r2SCAN+rVV10 run on LaCl3(10-10) slab, top La atom (originally bonded to 8 Cl) carrying 1 THF, in-plane supercell area: 1.96 nm2 finished: Bader charge of the La atom = 2.17 e, total Bader charge of the ligands = 0.06 e, outward displacement of the La atom = 0.20 Å, length of the La atom's shortest bond to the surface = 2.94 Å, number of the La atom's remaining bonds to the surface = 8
r2SCAN+rVV10 run on LaF3(0001) slab, top La atom (originally bonded to 9 F) carrying 2 CH3 (the surface has 2 F fewer), in-plane supercell area: 1.33 nm2 finished: Bader charge of the La atom = 2.28 e, total Bader charge of the ligands = -1.32 e, outward displacement of the La atom = 0.00 Å, length of the La atom's shortest bond to the surface = 2.38 Å, number of the La atom's remaining bonds to the surface = 7